Calculated properties

bare W(110) versus amorphous Si3N4 with 4.3 NH2 and 4.3 NH per nm², initial uptake of Mo(CO)6 after the inhibitor thiophene (100 Pa; a full layer wherever it stays), partial pressure of the precursor: 10 Pa | transition-state theory on rev-vdW-DF2//r2SCAN+rVV10 (no better than guessing on published processes) (remark: this method missed its lab check on sticking probabilities; first steps on ideal surfaces, not a film's selectivity; one patch of a glass that a learned potential made; the slab has a lower form; this approach missed its lab check on selectivity; uptake on W(110) is rough) | orders of magnitude by which uptake on W(110) is faster than on Si3N4 at 150 °C 3.2 | orders of magnitude by which uptake on W(110) is faster than on Si3N4 at 250 °C 2.2 | orders of magnitude by which uptake on W(110) is faster than on Si3N4 at 350 °C 1.6